Relaxed structures from a DFT study of an N vacancy near the interface of HfO2 on GaN(0001)

They can include metastable forms and reference structures, such as a clean host or a free molecule. Learned potentials proposed many of the starting structures, and made any amorphous part.

A periodic cell (Ga150H8Hf72N149O146, charge +3), relaxed in HSE06:
525
Lattice="11.037 11.47 0 -11.92 11.47 0 0.3635 -0.1144 23.3649" pbc="T T T"
N -1.191 7.874 0.047
N 0.603 1.754 0.126
N -2.551 2.688 0.111
N -0.328 4.768 0.132
N -6.592 6.418 0.127
N -10.5 10.343 0.082
N 0.99 10.281 0.102
N -5.178 11.908 0.081
N 6.264 11.936 0.072
N -2.968 14.104 0.1
N -6.089 14.921 0.079
N 5.271 14.918 0.139
N -1.667 19.401 0.088
N 2.615 4.095 0.17
N -3.426 5.635 0.205
N 4.887 6.483 0.189
N -4.468 8.642 0.183
N 7.007 8.685 0.192
N -7.309 9.384 0.198
N 4.166 9.408 0.22
N 0.141 13.127 0.173
N 2.11 15.495 0.156
N -0.973 16.235 0.159
N 1.398 18.56 0.172
O 1.912 7.054 0.255
N -2.133 10.952 0.287
N 9.337 11.015 0.29
N -8.248 12.526 0.291
N 3.197 12.502 0.318
N -3.912 17.162 0.275
Ga 4.461 4.642 0.732
Ga 0.493 8.528 0.73
Ga -2.65 9.099 0.681
Ga -8.672 10.648 0.724
Ga 0.116 19.961 0.708
Ga -3.092 20.615 0.713
Ga -1.597 6.115 0.775
Ga -5.629 10.096 0.831
Ga 5.843 10.119 0.842
Ga 2.797 10.652 0.76
Ga -3.419 12.351 0.798
Ga 8.023 12.377 0.784
Ga -6.49 13.155 0.834
Ga -1.205 14.427 0.824
Ga -4.333 15.303 0.798
Ga 7.037 15.301 0.816
Ga 3.891 16.096 0.785
Ga 0.796 16.788 0.813
Ga -2.093 17.625 0.836
Ga -0.795 3.012 0.855
Ga -4.834 6.876 0.94
Ga -7.92 7.658 0.906
Ga -11.812 11.489 0.944
Ga 4.922 13.149 0.864
Ga 1.796 13.724 0.924
Ga 1.321 5.277 0.973
Ga 6.664 6.919 0.975
Ga 3.683 7.734 0.995
Ga -0.337 11.46 0.963
Ga -9.606 13.729 0.961
N 4.468 4.613 2.734
N -1.687 6.11 2.737
N 0.525 8.412 2.692
N -2.583 9.152 2.687
N 8.891 9.185 2.707
N -8.74 10.714 2.719
N 2.732 10.702 2.75
N 8.026 12.275 2.741
N 0.076 19.914 2.7
N -0.799 3.049 2.799
N -3.915 3.845 2.766
N -4.804 6.873 2.835
N -7.895 7.657 2.824
N -5.643 9.997 2.78
N 5.833 10.009 2.795
N -11.844 11.483 2.837
N -3.441 12.255 2.752
N -6.532 13.043 2.771
N 4.93 13.038 2.794
N 1.83 13.757 2.846
N -1.234 14.505 2.796
N -4.328 15.32 2.768
N 3.989 16.085 2.758
N 0.908 16.829 2.771
N -2.138 17.615 2.783
N 1.383 5.365 2.856
N 6.68 6.898 2.868
N 3.586 7.665 2.875
N -0.371 11.444 2.86
N -9.635 13.769 2.852
Ga -2.585 2.569 3.423
Ga -3.452 5.613 3.429
Ga -1.258 7.908 3.369
Ga -4.338 8.687 3.396
Ga 7.146 8.709 3.422
Ga -7.417 9.453 3.394
Ga 4.068 9.477 3.436
Ga -10.49 10.191 3.404
Ga 0.984 10.177 3.42
Ga -2.161 10.928 3.399
Ga 9.32 10.957 3.397
Ga -5.201 11.766 3.414
Ga 6.269 11.778 3.426
Ga -8.284 12.471 3.414
Ga 3.166 12.481 3.421
Ga -3.005 14.031 3.415
Ga -6.101 14.829 3.4
Ga 5.337 14.832 3.41
Ga 2.239 15.565 3.424
Ga -0.836 16.305 3.422
Ga -3.886 17.09 3.446
Ga 4.449 17.84 3.443
Ga 1.356 18.613 3.402
Ga -1.69 19.407 3.381
Ga 0.508 1.791 3.478
Ga 2.743 4.093 3.453
Ga -0.397 4.838 3.452
Ga 4.914 6.364 3.461
Ga 1.811 7.161 3.457
Ga 0.062 13.246 3.47
N -1.258 7.889 5.335
N -7.43 9.423 5.349
N 9.336 10.947 5.349
N -1.698 19.377 5.346
N 0.505 1.782 5.405
N -2.578 2.545 5.378
N 2.719 4.075 5.389
N -0.383 4.831 5.394
N -3.461 5.603 5.376
N 4.921 6.366 5.395
N 1.818 7.128 5.394
N -4.342 8.654 5.35
N 7.141 8.667 5.371
N 4.053 9.422 5.377
N -10.519 10.185 5.358
N 0.956 10.162 5.369
N -2.147 10.928 5.351
N -5.214 11.721 5.357
N 6.263 11.725 5.366
N -8.308 12.474 5.354
N 3.161 12.468 5.366
N 0.06 13.238 5.405
N -3.012 14.007 5.374
N -6.107 14.79 5.353
N 5.359 14.792 5.359
N 2.259 15.547 5.374
N -0.825 16.304 5.381
N -3.899 17.079 5.39
N 4.473 17.838 5.38
N 1.375 18.6 5.363
Ga 2.287 2.275 5.996
Ga -0.82 3.053 6.045
Ga 4.492 4.581 6.012
Ga 1.384 5.339 6.029
Ga -1.7 6.117 6.018
Ga -4.8 6.88 6.01
Ga 6.692 6.887 6.02
Ga 3.594 7.641 6.016
Ga 0.488 8.392 6.027
Ga -2.585 9.153 6.011
Ga 8.902 9.167 6.02
Ga -5.666 9.928 5.986
Ga 5.818 9.935 6.006
Ga -8.751 10.687 5.994
Ga 2.72 10.684 6.005
Ga -0.382 11.442 5.99
Ga 11.101 11.451 5.996
Ga -3.449 12.215 5.999
Ga 8.024 12.218 6.006
Ga -6.538 12.991 5.973
Ga 4.931 12.992 5.977
Ga 1.836 13.751 5.993
Ga -1.254 14.525 6.034
Ga -4.334 15.286 5.996
Ga 7.125 15.287 6.005
Ga 4.025 16.057 6
Ga 0.938 16.818 6.019
Ga -2.13 17.594 6.014
Ga 3.144 19.114 6
Ga 0.059 19.872 6.008
N 2.283 2.259 7.937
N 4.489 4.562 7.949
N -5.673 9.902 7.934
N 5.804 9.9 7.95
N -8.758 10.674 7.941
N 2.713 10.656 7.947
N -0.379 11.436 7.939
N 11.098 11.453 7.948
N -6.536 12.96 7.913
N 4.939 12.957 7.915
N 1.842 13.73 7.937
N -4.329 15.267 7.947
N 4.03 16.04 7.94
N -0.813 3.042 8.013
N 1.382 5.314 7.989
N -1.705 6.094 7.972
N -4.809 6.863 7.969
N 6.679 6.869 7.978
N 3.58 7.609 7.968
N 0.48 8.364 7.981
N -2.587 9.141 7.967
N 8.894 9.152 7.976
N -3.443 12.187 7.952
N 8.023 12.184 7.956
N -1.243 14.515 8.006
N 7.128 15.263 7.96
N 0.947 16.802 7.984
N -2.136 17.576 7.974
N 3.144 19.096 7.96
N 0.048 19.858 7.964
Ga 3.175 12.449 8.534
Ga -8.299 12.459 8.547
Ga -6.104 14.741 8.53
Ga 5.334 14.744 8.541
Ga 0.534 1.748 8.595
Ga 2.732 4.031 8.563
Ga -0.39 4.843 8.643
Ga -3.479 5.593 8.582
Ga 4.911 6.343 8.605
Ga 1.82 7.102 8.607
Ga -1.293 7.868 8.649
Ga -4.356 8.648 8.624
Ga 7.131 8.654 8.638
Ga -7.431 9.404 8.592
Ga 4.047 9.389 8.591
Ga 0.936 10.162 8.564
Ga -2.121 10.912 8.619
Ga 9.353 10.921 8.626
Ga -5.22 11.673 8.557
Ga 6.246 11.674 8.573
Ga 0.09 13.204 8.579
Ga -3.022 13.969 8.569
Ga 8.441 13.962 8.569
Ga 2.281 15.508 8.578
Ga -0.816 16.32 8.638
Ga -3.905 17.062 8.582
Ga 4.454 17.813 8.61
Ga 1.382 18.595 8.605
Ga -1.715 19.353 8.643
Ga 0.504 21.648 8.561
N 2.761 3.993 10.509
N -3.498 5.569 10.531
N 4.031 9.359 10.541
N 0.926 10.142 10.501
N -5.206 11.645 10.497
N 6.249 11.632 10.518
N 3.202 12.414 10.459
N -8.278 12.454 10.483
N -3.02 13.937 10.545
N 8.432 13.922 10.543
N -6.098 14.712 10.456
N 5.319 14.713 10.469
N 2.301 15.457 10.523
N -3.926 17.041 10.533
N 0.496 21.658 10.497
N 0.559 1.758 10.575
N 4.879 6.317 10.57
N 1.795 7.065 10.588
N -1.307 7.843 10.609
N -4.367 8.643 10.577
N 7.115 8.648 10.595
N -7.443 9.405 10.551
N -2.093 10.9 10.582
N 9.373 10.915 10.589
N 0.115 13.19 10.551
N -0.809 16.315 10.642
N 4.423 17.792 10.581
N 1.362 18.59 10.572
N -1.725 19.34 10.604
N -0.386 4.838 10.654
Ga -0.828 3.013 11.045
Ga -1.23 14.484 11.028
Ga -4.361 15.241 11.037
Ga 7.073 15.235 10.98
Ga 4.525 4.494 11.13
Ga 1.46 5.235 11.136
Ga -4.824 6.859 11.141
Ga 6.671 6.858 11.137
Ga 0.46 8.385 11.106
Ga -8.775 10.686 11.094
Ga 2.703 10.65 11.057
Ga -3.464 12.113 11.123
Ga 7.986 12.099 11.14
Ga -6.499 12.938 11.105
Ga 4.954 12.93 11.13
Ga 1.918 13.667 11.11
Ga 0.036 19.905 11.127
Ga 2.362 2.228 11.156
Ga 3.554 7.608 11.198
Ga -5.695 9.918 11.245
Ga -0.34 11.411 11.242
Ga 11.129 11.434 11.223
Ga 4.036 15.979 11.217
Ga 1.031 16.752 11.165
Ga 3.124 19.11 11.198
Ga -1.791 6.093 11.325
Ga -2.609 9.136 11.326
Ga 8.882 9.137 11.337
Ga 5.76 9.899 11.262
Ga -2.201 17.577 11.291
O 6.995 15.089 12.823
O -0.949 2.812 12.909
H -2.641 9.233 12.886
H 8.856 9.243 12.892
O 2.563 10.772 12.875
O -8.967 10.966 12.903
O -6.462 12.722 12.915
O 4.988 12.67 12.943
O -1.299 14.229 12.883
O -4.412 15.125 12.912
O 1.645 16.841 12.917
O 2.013 5.134 12.983
O -5.034 6.8 12.99
O 6.396 6.789 12.984
O 0.589 8.462 12.991
O -3.554 12.035 13.038
O 2.059 13.452 12.994
O -7.17 15.612 12.967
O 0.217 20.093 13.003
O 0.323 0.099 13.082
O -2.173 6.166 13.136
O 3.361 7.742 13.085
O -8.034 7.891 13.088
O 5.599 9.849 13.129
O -5.755 9.892 13.11
O -0.057 11.475 13.123
O 7.827 12.025 13.086
O -9.429 13.729 13.108
O 4.294 15.705 13.054
O -2.621 17.688 13.078
Hf -3.07 13.896 13.824
Hf 8.285 13.886 13.791
Hf 1.474 6.889 13.941
Hf 1.156 18.509 13.879
Hf 0.585 1.938 13.985
Hf 3.486 12.195 14.023
Hf 0.243 13.407 13.964
Hf -4.966 5.025 14.099
Hf 5.125 7.959 14.147
Hf -7.919 12.277 14.055
Hf -5.519 16.49 14.083
Hf -6.285 8.009 14.181
Hf 1.14 10.048 14.25
Hf 3.317 4.26 14.381
Hf -10.34 10.2 14.366
O 4.692 5.959 14.649
Hf -4.491 10.991 14.561
Hf 6.853 11.007 14.633
Hf 3.162 15.852 14.737
O -0.444 17.48 14.714
O 4.378 17.588 14.724
O -0.044 5.827 14.83
O 1.101 15.013 14.875
O -2.915 4.079 14.966
O -4.631 8.934 15.01
O 6.83 8.922 14.956
O -2.885 15.496 15.019
Hf -2.449 17.543 14.989
Hf -2.04 6.017 15.065
O -1.192 1.908 15.29
O 1.451 3.31 15.292
O 2.809 10.596 15.278
O -8.583 10.707 15.304
O -1.534 13.24 15.291
O 1.473 8.196 15.45
O -6.289 11.773 15.441
O -10.693 12.138 15.395
O -4.137 13.07 15.415
O 2.405 5.787 15.479
O 5.07 11.732 15.503
O 0.899 12.349 15.536
O 7.183 13.185 15.512
O 3.375 13.722 15.501
O -8.01 13.844 15.486
O 2.018 17.483 15.461
O -4.471 17.598 15.543
O 1.015 19.8 15.539
O 5.133 15.448 15.626
O -4.074 6.168 15.661
O -0.23 9.973 15.719
O -0.84 21.434 15.677
O -2.865 10.66 15.833
O -5.983 15.439 15.795
O 8.529 10.745 15.852
O 4.219 8.37 16.008
O -7.255 8.507 16.088
Hf 0.343 16.344 16.249
O -1.813 7.738 16.298
O -2.285 19.248 16.313
Hf 0.738 4.795 16.541
Hf 10.438 11.698 16.513
Hf 7.856 8.856 16.634
Hf -0.848 11.664 16.648
Hf -5.646 13.599 16.587
Hf -3.561 8.905 16.665
Hf 5.248 13.582 16.709
Hf -2.615 2.944 16.751
O -1.44 4.746 16.818
Hf 4.091 10.31 16.829
Hf -7.249 10.464 16.833
Hf -2.372 14.496 16.832
O -1.733 16.504 16.864
Hf 2.977 7.085 16.986
Hf 2.479 18.723 17.027
Hf -0.002 8.481 17.135
O 6.186 10.114 17.093
Hf -9.344 13.621 17.084
Hf 1.915 13.571 17.064
O 2.176 15.686 17.051
Hf -0.492 20.048 17.149
O -5.192 10.212 17.151
O -0.186 14.619 17.245
O 2.521 4.224 17.424
Hf -4.975 5.569 17.449
O 4.659 5.849 17.39
O 0.796 6.58 17.427
Hf -5.233 16.89 17.382
O 4.077 17.4 17.356
O -4.24 14.822 17.464
O 6.704 14.929 17.483
O 0.253 17.989 17.522
O 0.763 1.56 17.711
O 3.127 11.922 17.712
O -8.461 11.907 17.788
O 6.905 7.478 17.857
O -4.663 7.563 17.913
O 2.062 8.866 17.852
O 9.253 12.928 17.884
O 0.588 12.36 18.031
O -1.974 12.837 17.997
O 1.498 20.364 17.974
O -0.818 10.107 18.13
O -1.234 21.804 18.103
O 3.824 14.185 18.186
O -5.954 12.424 18.278
O 5.642 12.339 18.364
O 0.251 4.102 18.492
O 8.206 9.559 18.625
O -3.211 5.786 18.704
O -3.257 9.521 18.677
O -8.139 14.179 18.736
O -3.501 17.277 18.701
O 4.389 9.74 18.823
O -7.076 9.863 18.834
Hf 3.219 16.142 18.797
Hf -1.531 17.242 18.769
Hf -1.248 5.472 18.86
Hf 3.851 4.786 18.961
O 3.079 6.748 19.08
O -1.019 7.508 19.093
Hf 6.351 10.502 19.095
O -6.003 15.976 19.087
O 2.506 18.147 19.126
O -1.497 19.258 19.074
Hf -0.417 2.309 19.189
Hf -5.073 10.529 19.165
Hf -0.369 13.706 19.235
O 5.239 16.269 19.271
O 1.512 14.711 19.369
O -1.651 15.32 19.439
O -1.963 3.603 19.578
Hf 3.843 12.442 19.641
Hf -3.606 7.575 19.691
Hf 2.833 8.816 19.731
Hf -7.612 12.467 19.679
Hf -3.986 19.056 19.677
Hf -8.63 8.95 19.761
Hf -1.773 10.424 19.883
Hf 9.649 10.462 19.868
O -0.178 0.632 20.341
O -3.527 11.591 20.344
O -5.033 8.89 20.424
O 6.442 8.861 20.383
O 2.45 10.656 20.413
O 7.9 11.613 20.364
O -0.599 12.023 20.436
O -8.982 10.795 20.495
O 1.997 4.753 20.681
O 5.251 11.397 20.724
O -6.106 11.464 20.743
O -6.337 13.874 20.827
O 4.953 13.864 20.779
O 0.917 19.436 20.901
O 4.42 5.129 21.016
O -1.391 5.79 21.003
O 1.413 7.612 20.966
O -2.391 8.709 20.958
O -0.145 9.735 21.021
O -9.392 13.194 21.032
Hf -5.636 15.787 21.038
O 3.332 16.161 20.986
O -1.926 17.458 20.954
O -2.874 20.244 20.982
O -7.467 7.944 21.117
O 2.313 12.981 21.115
O 0.74 16.691 21.126
O -4.965 17.907 21.143
O -0.715 21.353 21.111
O -0.172 2.989 21.189
O -4.62 6.406 21.165
Hf -0.595 7.755 21.207
O 3.998 7.928 21.213
O -3.82 14.795 21.174
Hf 5.496 15.812 21.173
O -0.342 14.297 21.294
O 7.256 14.766 21.317
Hf -1.08 19.326 21.311
Hf 6.575 12.703 21.447
Hf -4.729 12.75 21.483
Hf 1.59 14.871 21.513
Hf 2.171 17.943 21.472
Hf -1.865 3.905 21.628
Hf 2.859 6.324 21.591
Hf -10.522 11.421 21.554
Hf 1.006 11.367 21.561
Hf -1.879 15.478 21.597
Hf 1.665 3.27 21.906
Hf 5.842 7.991 22.039
Hf -5.698 8.007 22.063
H -3.278 5.823 22.612
H -1.711 10.906 22.64
H 9.752 10.909 22.641
H -7.893 12.534 22.647
H -3.665 17.275 22.648
H 3.523 12.498 22.67
